First-principles data

HSE06 predicts that CuSiF6·4H2O (P21/c) has a sizes of the largest moments within atomic spheres (Cu) of 0.81 μB.

r²SCAN gives Pd₃Bi intermetallic (Pmmn) an interband ε2 (0.5 eV) of 58, an interband ε2 (0.75 eV) of 51, an interband ε2 (1 eV) of 46, an interband ε2 (1.25 eV) of 35, an interband ε2 (1.5 eV) of 23 and an interband ε2 (2 eV) of 21.

r2SCAN+rVV10 shifted to the HSE06 gap predicts that Ca3P2 (P-3m1) has a refractive index at long wavelengths of 2.62, an electronic permittivity of 6.88, a refractive index at 589 nm of 3.01, a birefringence at long wavelengths of 0.035, a birefringence at 589 nm of 0.057 and an onset of direct absorption at 1 per μm of 2.66 eV.

r2SCAN+U gives sodium titanium vanadium oxide (Na₂TiV₂O₆) (C2/m) an energy above hull of 6 meV/atom and a density of 3.85 g/cm³.

r²SCAN predicts that Sc4PtGeO (Cmcm) has a resistivity times mean free path along worst axis of 147 ×10⁻¹⁶ Ω m².

r²SCAN predicts that YNiPdIn (F-43m) has an electrons per atom (filled shells, In 5s) of 1.1, a band centre from the Fermi level (filled shells, In 5s) of -6.14 eV, an electrons per atom (filled shells, In 5p) of 2.4 and a band centre from the Fermi level (filled shells, In 5p) of -2.70 eV.

r2SCAN+rVV10 shifted to the HSE06 gap gives C₉H₁₁CdCl₂NO₆ (P1̄) a refractive index at 589 nm (at 29° from c) of 1.57, a refractive index at 589 nm (at 21° from b) of 1.81 and a refractive index at 589 nm (nearly perpendicular to the bc plane) of 1.88.

r²SCAN predicts that Nb₄GeC₃ (P6₃/mmc) has a states at the Fermi level per eV per atom of its element (Nb 4d) of 0.56, a states at the Fermi level per eV per atom of its element (Ge 4s) of 0.073, a states at the Fermi level per eV per atom of its element (Ge 4p) of 0.41 and a states at the Fermi level per eV per atom of its element (C 2p) of 0.14.

r²SCAN gives MnAu6Zn2 (C2/c) a nearest neighbours (Au–Zn) of 2.63 Å and a nearest neighbours (Mn–Au) of 2.75 Å.

r²SCAN gives zirconium platinum arsenide (Zr₆PtAs₂) (P6̄2m) a volume of 20.2 Å³/atom.

r²SCAN predicts that Zr₂AuIn intermetallic (I4/mmm) has a states at the Fermi level of 0.72 per eV per atom.

r²SCAN gives La₃Pd₄Ga₇ intermetallic (C2/m) an interband ε2 (0.5 eV) of 82, an interband ε2 (0.75 eV) of 59, an interband ε2 (1 eV) of 49, an interband ε2 (1.25 eV) of 40, an interband ε2 (1.5 eV) of 36 and an interband ε2 (2 eV) of 22.

r²SCAN predicts that Ba₂In₃Ga₄Al intermetallic (P4̄m2) has a width of hyperbolic range of 0.08 eV and a mean interband ε2 from 800 to 2500 nm of 28.

r²SCAN predicts that PdPt₃ intermetallic (I4/mmm) has a magnetic moment of 0.36 μB/atom.

r²SCAN gives ZnAl₂ intermetallic (Pnma) a volume of 15.6 Å³/atom.

r²SCAN gives Co₂Ni₆Ir intermetallic (C2/m) a log moment slope with log volume of 0.62 and a hydrostatic bulk modulus of 228 GPa.

HSE06 predicts that MoSb2 (C2/m) has a theoretical band gap with spin-orbit coupling of 0.00 eV.

r2SCAN+rVV10 gives thallium manganese scandium telluride (Tl₃Mn₂ScTe₆) (C2/m) a resistivity times mean free path along worst axis of 45.3 ×10⁻¹⁶ Ω m² and a spin polarisation of current of 42 %.

r²SCAN predicts that cesium monosilicide (CsSi) (P4̄3n) has a bulk over shear modulus of 2.35, a longitudinal sound speed of 2.49 km/s, a transverse sound speed of 1.30 km/s, a mean sound speed of 1.45 km/s, a Debye temperature of 127 K and a minimum lattice thermal conductivity of 0.24 W/(m K).

r2SCAN+rVV10 gives rubidium erbium zirconium sulfide (Rb₂Er₂ZrS₆) (C2/m) a formation energy of -2.10 eV/atom.

r²SCAN gives Mg₂Co₅SiB₂ (P4/mbm) an interband ε2 (3 eV) of 10 and an interband ε2 (5 eV) of 7.5.

r²SCAN gives Cu2AgAu6 (C2/m) a plasma frequency of 7.73 eV, a rms Fermi velocity of 11.7 ×10⁵ m/s, a resistivity times mean free path of 9.95 ×10⁻¹⁶ Ω m², a lowest plasma frequency of 7.08 eV, a highest plasma frequency of 8.12 eV and a resistivity times mean free path along best axis of 9.16 ×10⁻¹⁶ Ω m².

HSE06 gives Ag₂SbBr₅ (Cm) a theoretical band gap of 2.86 eV.

r2SCAN+U predicts that cobalt indium oxide (Co₄InO₈) (Cm) has a mean Bader charge (Co) of 1.54 e, a mean Bader charge (In) of 1.96 e and a mean Bader charge (O) of -1.01 e.

r²SCAN gives SrLa4Al4TiO15 (Cmmm) an electron mass (along c) of 0.97 m_e and an electron mass (along a) of 21 m_e.

r²SCAN gives h-terbium indate a field gradient Vzz (In) of -13.6 ×10²¹ V/m², a field gradient's asymmetry (In) of 0.03, a quadrupole coupling size (In) of 253 MHz and a highest NQR line (In) of 42.2 MHz.

HSE06 gives C10H11N3O3 (Cc) a theoretical least direct gap of 3.22 eV and a theoretical band gap with spin-orbit coupling of 3.22 eV.

r²SCAN predicts that SrEuAmNbO₆ (P1̄) has a volume of 14.5 Å³/atom.

r2SCAN+U predicts that radium nickel neptunium oxide (Ra₂NiNpO₆) (Fm3̄m) has a volume of 14.9 Å³/atom.

r²SCAN gives Ti₆NbRh₅ intermetallic (Immm) a wavelength (dip in reflectance) of 420 nm and a reflectance (dip in reflectance) of 48 %.

r2SCAN+rVV10 gives cadmium beryllium telluride (CdBeTe₂) (Pmc2₁) a hole mass (along a) of 0.20 m_e, a hole mass (along c) of 1.3 m_e and a hole mass (along b) of 1.4 m_e.

r2SCAN+rVV10 predicts that C₂₂H₁₈CoN₂O₁₀ (P1̄) has a hole mass (along [01−1]) of 1.6 m_e and a hole mass (at 8° from a) of 24 m_e.